Within HSE06, S in an interstitial position in CuAu-I ordered InGaAs2 (P-4m2) (ordered alloy, at the energy minimum of the migration path) (remark: a rival form or path lies close; not checked against measurements) is found to have a relaxation volume of the defect with charge 0 of 21.6 Å³.
Within HSE06, P on Si's site next to Ti on Hf's site in HfSiO4 (I41/amd) (in its lowest form at each charge) (remark: not checked against measurements) is found to have a defect relaxation volume in charge state +1 at EF = E_VBM of -8.7 Å³, a relaxation volume for q = +1, EF at the CBM of -4.8 Å³, a change in formation energy per unit tensile biaxial strain in the (001) plane for charge state +1 with the Fermi level at the valence band maximum of 175 meV/%, a lowest slope of formation energy vs. tensile strain among defect orientations, uniaxial stress along [100], charge +1, Fermi level at the valence band maximum of 80 meV/% and a strain coefficient of the formation energy (tension positive) for uniaxial loading along [100] with free lateral relaxation, most positive over orientations, charge +1, Fermi level at EV of 86 meV/%.
Al replacing Si neighboring S replacing O in α-quartz SiO2 (energetically preferred configuration in each charge state) was studied in HSE06 (remark: not checked against measurements), where its defect relaxation volume in charge state +1 at EF = E_VBM equals -3.1 Å³, its relaxation volume for q = +1, EF at the CBM equals 13.8 Å³, its change in formation energy per unit tensile biaxial strain in the (001) plane for charge state +1 with the Fermi level at the valence band maximum equals 52 meV/%, its lowest slope of formation energy vs. tensile strain among defect orientations, uniaxial stress along [100], charge +1, Fermi level at the valence band maximum equals -69 meV/% and its strain coefficient of the formation energy (tension positive) for uniaxial loading along [100] with free lateral relaxation, most positive over orientations, charge +1, Fermi level at EV equals 90 meV/%.
Cl replacing O neighboring Y replacing Al in α-Al2O3 (R-3c) (energetically preferred configuration in each charge state) was studied in HSE06 (remark: not checked against measurements), where its defect relaxation volume in charge state +2 at EF = E_VBM equals 24.7 Å³ and its relaxation volume for q = +2, EF at the CBM equals 41.1 Å³.
A N substitutional neighboring a Se substitutional in diamond cubic Si (Fd-3m) (energetically preferred configuration in each charge state) was studied in r2SCAN, where its defect relaxation volume in charge state +1 at EF = E_VBM equals -16.2 Å³, its relaxation volume for q = +1, EF at the CBM equals -19.0 Å³, its change in formation energy per unit tensile biaxial strain in the (001) plane for charge state +1 with the Fermi level at the valence band maximum equals 124 meV/%, its lowest slope of formation energy vs. tensile strain among defect orientations, uniaxial stress along [110], charge +1, Fermi level at the valence band maximum equals -26 meV/% and its strain coefficient of the formation energy (tension positive) for uniaxial loading along [110] with free lateral relaxation, most positive over orientations, charge +1, Fermi level at EV equals 142 meV/%.
S replacing As neighboring H in an interstitial position in zincblende GaAs (energetically preferred configuration in each charge state) was studied in HSE06, where its relaxation volume of the defect with charge 0 equals 3.0 Å³, its biaxial strain coefficient of the formation energy, (001) plane, tensile strain positive, charge state q = 0 equals -16 meV/%, its rate of change of the formation energy with uniaxial-stress tensile strain along [110], q = 0, lowest value over orientations equals -20 meV/% and its highest slope of formation energy vs. tensile strain among defect orientations, uniaxial stress along [110], charge 0 equals 4 meV/%.
Be replacing Si neighboring H in an interstitial position in 4H-SiC (P63mc) (energetically preferred configuration in each charge state) was studied in DD-r2SCAN (remark: not checked against measurements), where its defect relaxation volume in charge state -1 at EF = E_VBM equals 2.9 Å³, its relaxation volume for q = -1, EF at the CBM equals 2.4 Å³, its change in formation energy per unit tensile biaxial strain in the (001) plane for charge state -1 with the Fermi level at the valence band maximum equals 35 meV/% and its formation energy change per unit tensile strain under [100] uniaxial stress, q = -1, EF at the valence band maximum equals 14 meV/%.
Mg replacing Zr neighboring Si replacing Zr in baddeleyite (ZrO2) (energetically preferred configuration in each charge state) was studied in HSE06 (remark: not checked against measurements), where its defect relaxation volume in charge state -2 at EF = E_VBM equals 1.0 Å³, its relaxation volume for q = -2, EF at the CBM equals 2.2 Å³, its change in formation energy per unit tensile biaxial strain in the (001) plane for charge state -2 with the Fermi level at the valence band maximum equals 74 meV/% and its formation energy change per unit tensile strain under [100] uniaxial stress, q = -2, EF at the valence band maximum equals -28 meV/%.
Au in an interstitial position in rutile GeO2 (P42/mnm) (ground-state configuration along the migration path) was studied in PBEsol (remark: not checked against measurements), where its defect relaxation volume in charge state +1 at EF = E_VBM equals 25.0 Å³ and its relaxation volume for q = +1, EF at the CBM equals 33.3 Å³.
Within r2SCAN, C in an interstitial position in Ru-Al compound Ru2Al3 (I4/mmm) (lowest-energy site, C coordinated by 2 Al and 4 Ru) (remark: rough, from a coarse k-mesh) is found to have a relaxation volume of 8.0 Å³.
Cu replacing Zn neighboring In replacing Zn in wurtzite ZnO (energetically preferred configuration in each charge state) was studied in DD-r2SCAN (remark: not checked against measurements), where its defect relaxation volume in charge state +1 at EF = E_VBM equals 8.0 Å³, its relaxation volume for q = +1, EF at the CBM equals 10.4 Å³, its change in formation energy per unit tensile biaxial strain in the (001) plane for charge state +1 with the Fermi level at the valence band maximum equals -126 meV/%, its lowest slope of formation energy vs. tensile strain among defect orientations, uniaxial stress along [100], charge +1, Fermi level at the valence band maximum equals -54 meV/% and its strain coefficient of the formation energy (tension positive) for uniaxial loading along [100] with free lateral relaxation, most positive over orientations, charge +1, Fermi level at EV equals -23 meV/%.
Cr replacing Al in rhombohedral perovskite LaAlO3 (energetically preferred configuration in each charge state) was studied in DD-r2SCAN (remark: rough, as the host's stress is far from linear; not checked against measurements), where its defect relaxation volume in charge state +2 at EF = E_VBM equals 1.4 Å³ and its relaxation volume for q = +2, EF at the CBM equals -1.3 Å³.
Within r2SCAN, Cl at a vacancy trap on the Nb sublattice of niobium carbide NbC (Fm-3m) (Cl coordinated by 5 Nb and 9 C, host C displaced from the lattice sites) (remark: rough, from a coarse k-mesh) is found to have a relaxation volume of 7.2 Å³.
Within r2SCAN, Lu replacing Hf neighboring Ta replacing Hf in monoclinic HfO2 (P21/c) (energetically preferred configuration in each charge state) (remark: not checked against measurements) is found to have a defect relaxation volume in charge state -1 at EF = E_VBM of 4.0 Å³ and a relaxation volume for q = -1, EF at the CBM of 3.2 Å³.
Within RPBE, the Ta–vacancy pair in alpha-Ti (ground-state configuration along the migration path) (remark: a rival form or path lies close; the same calculation in PBEsol missed its lab check) is found to have a relaxation volume of -5.8 Å³.
Within HSE06, C replacing As neighboring a B vacancy defect in cubic BAs (energetically preferred configuration in each charge state) (remark: the spin is unsure; not checked against measurements) is found to have a defect relaxation volume in charge state -1 at EF = E_VBM of -12.2 Å³, a relaxation volume for q = -1, EF at the CBM of -11.1 Å³, a change in formation energy per unit tensile biaxial strain in the (001) plane for charge state -1 with the Fermi level at the valence band maximum of 169 meV/%, a lowest slope of formation energy vs. tensile strain among defect orientations, uniaxial stress along [110], charge -1, Fermi level at the valence band maximum of 27 meV/% and a strain coefficient of the formation energy (tension positive) for uniaxial loading along [110] with free lateral relaxation, most positive over orientations, charge -1, Fermi level at EV of 138 meV/%.
Within HSE06, Te on O's site in bixbyite In2O3 (Ia-3) (in its lowest form at each charge) (remark: not checked against measurements) is found to have a defect relaxation volume in charge state +2 at EF = E_VBM of 23.9 Å³, a relaxation volume for q = +2, EF at the CBM of 35.7 Å³, a minimum dE_f/dε over defect orientations for biaxial tensile strain in the (001) plane, q = +2, EF at the VBM of -340 meV/%, a maximum dE_f/dε over defect orientations for biaxial tensile strain in the (001) plane, q = +2, EF at the VBM of -128 meV/%, a lowest slope of formation energy vs. tensile strain among defect orientations, uniaxial stress along [110], charge +2, Fermi level at the valence band maximum of -152 meV/% and a strain coefficient of the formation energy (tension positive) for uniaxial loading along [110] with free lateral relaxation, most positive over orientations, charge +2, Fermi level at EV of -19 meV/%.
Mg replacing Si neighboring antisite Si on the N sublattice in β-Si3N4 (energetically preferred configuration in each charge state) was studied in DD-r2SCAN (remark: not checked against measurements), where its defect relaxation volume in charge state +3 at EF = E_VBM equals 1.1 Å³, its relaxation volume for q = +3, EF at the CBM equals 7.9 Å³, its change in formation energy per unit tensile biaxial strain in the (001) plane for charge state +3 with the Fermi level at the valence band maximum equals -233 meV/%, its lowest slope of formation energy vs. tensile strain among defect orientations, uniaxial stress along [100], charge +3, Fermi level at the valence band maximum equals -139 meV/% and its strain coefficient of the formation energy (tension positive) for uniaxial loading along [100] with free lateral relaxation, most positive over orientations, charge +3, Fermi level at EV equals 42 meV/%.
Within HSE06, W in an interstitial position in sinoite (Si2N2O) (ground-state configuration along the migration path) (remark: not checked against measurements) is found to have a defect relaxation volume in charge state +2 at EF = E_VBM of -2.1 Å³ and a relaxation volume for q = +2, EF at the CBM of 16.4 Å³.
Al replacing Zr neighboring F replacing O in hafnium zirconium oxide HfZrO4 (Pc) (chemically ordered alloy, most stable configuration at every charge state) was studied in DD-r2SCAN (remark: not checked against measurements), where its defect relaxation volume in charge state -1 at EF = E_VBM equals 0.0 Å³ and its relaxation volume for q = -1, EF at the CBM equals -2.2 Å³.
Within r2SCAN, Li replacing Al neighboring S replacing N in wurtzite AlN (P63mc) (energetically preferred configuration in each charge state) (remark: not checked against measurements) is found to have a defect relaxation volume in charge state +1 at EF = E_VBM of 13.2 Å³, a relaxation volume for q = +1, EF at the CBM of 20.0 Å³, a change in formation energy per unit tensile biaxial strain in the (001) plane for charge state +1 with the Fermi level at the valence band maximum of -229 meV/%, a lowest slope of formation energy vs. tensile strain among defect orientations, uniaxial stress along [100], charge +1, Fermi level at the valence band maximum of -88 meV/% and a strain coefficient of the formation energy (tension positive) for uniaxial loading along [100] with free lateral relaxation, most positive over orientations, charge +1, Fermi level at EV of -68 meV/%.
Within r2SCAN, an additional atom of phosphorus in cobalt silicide CoSi (P213) (in a Si site, the original Si pushed off it) is found to have a point-defect relaxation volume from a 216-site supercell calculation of 20.2 Å³, a shortest defect–Co distance of 1.96 Å and a Q_Bader(P), defect atom of -0.40 e.
Within r2SCAN, Ni replacing Si in zincblende SiGe (chemically ordered alloy, most stable configuration at every charge state) (remark: the spin is unsure; not checked against measurements) is found to have a defect relaxation volume in charge state -1 at EF = E_VBM of -5.1 Å³, a relaxation volume for q = -1, EF at the CBM of -2.3 Å³, a minimum dE_f/dε over defect orientations for biaxial tensile strain in the (001) plane, q = -1, EF at the VBM of -70 meV/%, a maximum dE_f/dε over defect orientations for biaxial tensile strain in the (001) plane, q = -1, EF at the VBM of 88 meV/%, a lowest slope of formation energy vs. tensile strain among defect orientations, uniaxial stress along [110], charge -1, Fermi level at the valence band maximum of -73 meV/% and a strain coefficient of the formation energy (tension positive) for uniaxial loading along [110] with free lateral relaxation, most positive over orientations, charge -1, Fermi level at EV of 42 meV/%.
O in an interstitial position neighboring an Al vacancy defect in Au-Al compound AuAl2 (Fm-3m) was studied in r2SCAN (remark: a host atom left its site as it relaxed; only metastable, as the same atoms are lower as a pair), where its point-defect relaxation volume from a 192-site supercell calculation equals 5.9 Å³, its shortest defect–Al distance equals 1.78 Å, its distance from the O defect atom to the center of the vacant site equals 1.47 Å and its Q_Bader(O), defect atom equals -1.56 e.
In on Ga's site next to interstitial Ga in beta-Ga2O3 (C2/m) (in its lowest form at each charge) was studied in HSE06 (remark: not checked against measurements), where its defect relaxation volume in charge state +3 at EF = E_VBM equals 19.3 Å³, its relaxation volume for q = +3, EF at the CBM equals 41.5 Å³, its change in formation energy per unit tensile biaxial strain in the (001) plane for charge state +3 with the Fermi level at the valence band maximum equals -199 meV/% and its formation energy change per unit tensile strain under [100] uniaxial stress, q = +3, EF at the valence band maximum equals -85 meV/%.
Within r2SCAN, interstitial S in MoN (Pnma) (another low site, S takes a site of N and pushes that atom out, S next to 6 Mo and 6 N, host N displaced off the lattice sites, 0.06 Å from the nearest ideal N site) (remark: rough, from a coarse k-mesh) is found to have a relaxation volume of 19.9 Å³.
As replacing N neighboring Mn replacing Ga in hexagonal GaN (energetically preferred configuration in each charge state) was studied in DD-r2SCAN (remark: not checked against measurements), where its defect relaxation volume in charge state -1 at EF = E_VBM equals 20.3 Å³, its relaxation volume for q = -1, EF at the CBM equals 14.3 Å³, its change in formation energy per unit tensile biaxial strain in the (001) plane for charge state -1 with the Fermi level at the valence band maximum equals -410 meV/% and its formation energy change per unit tensile strain under [100] uniaxial stress, q = -1, EF at the valence band maximum equals -138 meV/%.
Ge replacing La neighboring an O self-interstitial in hexagonal La2O3 (energetically preferred configuration in each charge state) was studied in HSE06 (remark: not checked against measurements), where its defect relaxation volume in charge state -1 at EF = E_VBM equals 8.7 Å³, its relaxation volume for q = -1, EF at the CBM equals 7.9 Å³, its change in formation energy per unit tensile biaxial strain in the (001) plane for charge state -1 with the Fermi level at the valence band maximum equals 78 meV/%, its lowest slope of formation energy vs. tensile strain among defect orientations, uniaxial stress along [100], charge -1, Fermi level at the valence band maximum equals 4 meV/% and its strain coefficient of the formation energy (tension positive) for uniaxial loading along [100] with free lateral relaxation, most positive over orientations, charge -1, Fermi level at EV equals 18 meV/%.
Ti replacing B in BN (F-43m) (energetically preferred configuration in each charge state) was studied in r2SCAN (remark: not checked against measurements), where its relaxation volume of the defect with charge 0 equals 12.2 Å³, its biaxial strain coefficient of the formation energy, (001) plane, tensile strain positive, charge state q = 0 equals -469 meV/% and its strain derivative of the defect formation energy under uniaxial tension along [110], charge state 0 equals -236 meV/%.
Within HSE06, Ge in an interstitial position in ZrSiO4 (I41/amd) (ground-state configuration along the migration path) (remark: depends on the cell's size; a rival form or path lies close; not checked against measurements) is found to have a defect relaxation volume in charge state +4 at EF = E_VBM of 16.5 Å³ and a relaxation volume for q = +4, EF at the CBM of 34.1 Å³.
Within r2SCAN (VASP), S substituting for Se at the I2 intrinsic stacking fault on (0001) in cadmium selenide CdSe (P63mc) (q = 0) is found to have a defect relaxation volume away from the fault, in the bulk-like region of -7.6 Å³.
An As substitutional neighboring an As substitutional in Ge-I (energetically preferred configuration in each charge state) was studied in HSE06 (remark: the pair may not be bound), where its defect relaxation volume in charge state +2 at EF = E_VBM equals 6.1 Å³, its relaxation volume for q = +2, EF at the CBM equals 22.4 Å³, its change in formation energy per unit tensile biaxial strain in the (001) plane for charge state +2 with the Fermi level at the valence band maximum equals -36 meV/% and its formation energy change per unit tensile strain under [110] uniaxial stress, q = +2, EF at the valence band maximum equals -18 meV/%.